r2SCAN+rVV10, for the best-conducting or the mean polarisation run on BaZnGe (barium zinc germanide) (space group P6₃/mmc) finished: energy of the lowest-lying plasmon mode for the most conducting or the mean polarization = 10.73 eV
r2SCAN, for the best-conducting or the mean polarisation run on cubic perovskite PbMoO₃ finished: energy of the lowest-lying plasmon mode for the most conducting or the mean polarization = 11.88 eV
r2SCAN, for the best-conducting or the mean polarisation run on ScSn (space group I41/amd) (remark: above a zero of ε1 at 0.49 eV that is too damped to count) finished: energy of the lowest-lying plasmon mode for the most conducting or the mean polarization = 14.43 eV
PBEsol, for the best-conducting or the mean polarisation run on hafnium silicon telluride (space group P4/nmm), wavelength: 633, thickness: 10 (remark: above a zero of ε1 at 1.27 eV that is too damped to count) finished: energy of the lowest-lying plasmon mode for the most conducting or the mean polarization = 18.12 eV
r2SCAN+rVV10, for the best-conducting or the mean polarisation run on SrCdBi2 (space group I4/mmm) (remark: above a zero of ε1 at 1.51 eV that is too damped to count) finished: energy of the lowest-lying plasmon mode for the most conducting or the mean polarization = 11.95 eV
r2SCAN+rVV10, for the best-conducting or the mean polarisation run on TaCoSi (tantalum cobalt silicide) (space group Pnma) (remark: above a zero of ε1 at 0.15 eV that is too damped to count) finished: energy of the lowest-lying plasmon mode for the most conducting or the mean polarization = 22.28 eV
PBE, for the best-conducting or the mean polarisation run on NiGaSi (space group F-43m), wavelength: 532, thickness: 10 finished: energy of the lowest-lying plasmon mode for the most conducting or the mean polarization = 16.48 eV
r2SCAN, for the best-conducting or the mean polarisation run on Th₂ScB₆C₃ (space group P6/mmm) finished: energy of the lowest-lying plasmon mode for the most conducting or the mean polarization = 17.43 eV
r2SCAN, for the best-conducting or the mean polarisation run on Li2CuSn (space group F-43m) finished: energy of the lowest-lying plasmon mode for the most conducting or the mean polarization = 2.26 eV
r2SCAN, for the best-conducting or the mean polarisation run on Li-Bi compound LiBi (space group P4/mmm) finished: energy of the lowest-lying plasmon mode for the most conducting or the mean polarization = 4.02 eV
r2SCAN, for the best-conducting or the mean polarisation run on Sc₂Zr₃S₇ (scandium zirconium sulfide) (space group P-1) (remark: above a zero of ε1 at 2.03 eV that is too damped to count) finished: energy of the lowest-lying plasmon mode for the most conducting or the mean polarization = 20.04 eV
r2SCAN+rVV10, for the best-conducting or the mean polarisation run on BaCu2Si (space group P63/mmc) (remark: above a zero of ε1 at 3.18 eV that is too damped to count) finished: energy of the lowest-lying plasmon mode for the most conducting or the mean polarization = 11.03 eV
r2SCAN, for the best-conducting or the mean polarisation run on Li-Cd-Ga compound LiCdGa (space group P6₃/mmc) finished: energy of the lowest-lying plasmon mode for the most conducting or the mean polarization = 10.44 eV
r2SCAN, for the best-conducting or the mean polarisation run on Y2Mg2Zn (space group I4/mmm) finished: energy of the lowest-lying plasmon mode for the most conducting or the mean polarization = 12.05 eV
r2SCAN+rVV10, for the best-conducting or the mean polarisation run on BaAcTe₂ (barium actinium telluride) (space group P4/mmm) finished: energy of the lowest-lying plasmon mode for the most conducting or the mean polarization = 1.58 eV
r2SCAN, for the best-conducting or the mean polarisation run on Sr-Cd compound SrCd₄ (space group Imma) finished: energy of the lowest-lying plasmon mode for the most conducting or the mean polarization = 8.29 eV